Calculated properties

When HgCdPCl2 (space group C2/m) is calculated with DFT (r2SCAN), the ΔE_f is -0.81 eV atom⁻¹.

When zinc sulfate (space group #114) (without spin polarization) is calculated with DFT (r2SCAN), the ΔE_f is -1.53 eV atom⁻¹. Measurements on ZnSO4 (orthorhombic, Pnma) find a formation enthalpy of -982.8 kJ/mol (298 K).

When strontium niobium oxynitride (space group #26) is calculated with r2SCANh, the ΔE_f is -2.57 eV atom⁻¹.

We ran hybrid DFT (HSE06) on Ca₂BeWO₆ (space group #87) and found that its ΔE_f is -2.61 eV atom⁻¹.

We ran DFT (r2SCAN) on CsNa₅As₂ (space group #156) and found that its ΔE_f is -0.50 eV atom⁻¹.

We ran r2SCAN+U on Al5CrO6(OH)6 (space group Pm) and found that its ΔE_f is -2.44 eV atom⁻¹.

We ran DFT (r2SCAN) on RbSrBr₃ (space group #167) and found that its ΔE_f is -2.24 eV atom⁻¹.

When K₂Li₄Te₃ (space group #62) is calculated with DFT (r2SCAN), the ΔE_f is -1.20 eV atom⁻¹.

We ran DFT (r2SCAN) on La₂ReO₅N (space group #7) and found that its ΔE_f is -2.67 eV atom⁻¹.

When vanadium(II) fluoride (space group #141) is calculated with r2SCAN+U, the ΔE_f is -2.92 eV atom⁻¹.

When RbBiTi₂O₆ (space group #44) is calculated with r2SCAN+rVV10, the ΔE_f is -2.67 eV atom⁻¹.

When iron palladium (space group #227) is calculated with DFT (r2SCAN), the ΔE_f is -0.03 eV atom⁻¹.

We ran DFT (PBE) on GdMgPd₂ (space group #225) and found that its ΔE_f is -0.75 eV atom⁻¹.

When LiMn₄Al₈ (space group #139) is calculated with DFT (r2SCAN), the ΔE_f is -0.20 eV atom⁻¹.

We ran DFT (r2SCAN) on SrPt₂Cu₃ (space group #191) and found that its ΔE_f is -0.38 eV atom⁻¹.

When GaCrO₃ (space group #161) is calculated with DFT (PBE), the ΔE_f is -1.85 eV atom⁻¹.

We ran r2SCAN0 on LiSAF (space group #149) and found that its ΔE_f is -3.97 eV atom⁻¹.

We ran DFT (PBE) on TiTa₂Co₃ (space group #166) and found that its ΔE_f is -0.28 eV atom⁻¹.

When LuIr₂B₂ (space group #70) is calculated with DFT (r2SCAN), the ΔE_f is -0.79 eV atom⁻¹.

When MgMn₄Se₅ (space group #194) is calculated with r2SCAN+rVV10, the ΔE_f is -1.03 eV atom⁻¹.

When RbCrSb (space group P4/nmm) is calculated with r2SCAN+rVV10, the ΔE_f is -0.29 eV atom⁻¹.

When V₂FeB₇ (space group #166) is calculated with DFT (r2SCAN), the ΔE_f is -0.49 eV atom⁻¹.

When MgMnSe2 (space group Pnnm) is calculated with DFT (r2SCAN), the ΔE_f is -1.17 eV atom⁻¹.

When Ca₂HgO₃ (space group #38) is calculated with DFT (r2SCAN), the ΔE_f is -2.31 eV atom⁻¹.

We ran DFT (r2SCAN) on MgPb₅ (space group #194) and found that its ΔE_f is 0.06 eV atom⁻¹.

When Mn₂Os (space group #62) is calculated with DFT (r2SCAN), the ΔE_f is -0.04 eV atom⁻¹.

We ran rev-vdW-DF2 on BaLuAuSe₃ (space group #63) and found that its ΔE_f is -1.49 eV atom⁻¹.

We ran DFT (r2SCAN) on V₃GaH₂ (space group #40) and found that its ΔE_f is -0.30 eV atom⁻¹.

When Cs₂NbVBr₆ (space group #187) is calculated with r2SCAN+U+rVV10, the ΔE_f is -1.49 eV atom⁻¹.

We ran DFT (r2SCAN) on Heusler Rh₂ZrSn and found that its ΔE_f is -0.80 eV atom⁻¹.

When Li₂VOF₄ (space group #63) is calculated with r2SCAN+U, the ΔE_f is -3.01 eV atom⁻¹.

When Pt₃Zn₃Sn₄ (space group #229) is calculated with DFT (r2SCAN), the ΔE_f is -0.37 eV atom⁻¹.